DFT results

With N12, we obtain for Sb4SeS2Te3 (space group Cm) a computed band gap of 0.37 eV.
Calculations on TiW3(110) surface (space group Fm-3m, No. 225) (film 4.4 angstroms in thickness) with HSE06 yield a computed band gap of 0.00 eV.
With LDA, we obtain for IrMn2N (space group P-6m2, No. 187) a computed band gap of 0.00 eV.
With r2SCAN, we obtain for Cl6KLiPd(11-20) surface (space group P312, No. 149) (film 6.3 angstroms in thickness) a computed band gap of 2.08 eV.
Calculations on Co3GeTi2(10-10) surface (space group P63/mmc, No. 194) (film 12.5 angstroms in thickness) with r2SCAN yield a computed band gap of 0.00 eV.
With HISS, we obtain for Co3NiPt4(100) surface (space group I4/mmm, No. 139) (film 7.5 angstroms in thickness) a computed band gap of 0.00 eV.
Calculations on As2CeNi2(100) surface (space group P4/nmm, No. 129) (film 6.3 angstroms in thickness) with r2SCAN yield a computed band gap of 0.00 eV.
With LDA, we obtain for MoSeTe3V (space group C2/m, No. 12) a computed band gap of 0.00 eV.
With r2SCAN, we obtain for a sheet of Bi2SSb2SeTe4 a computed band gap of 0.98 eV.
With HSE06, we obtain for Au2In(101) surface (space group I4/mcm, No. 140) (film 11.4 angstroms in thickness) a computed band gap of 0.00 eV.
With HSE12, we obtain for Cu2HgGeTeS3 (space group Cm) a computed band gap of 1.19 eV.
Calculations on RbCdInI6 (space group P312) with DD-RSH-CAM yield a computed band gap of 3.60 eV.